Calculated properties

## Mo substituting for Al at the Σ5 (310)[001] symmetric tilt grain boundary in L12 Al3Sc, one solute atom per 1.06 nm²
PBEsol results
remark: not checked against measurements
E_seg,min (from a substitutional site in bulk Al3Sc, negative if bound): -1.48 eV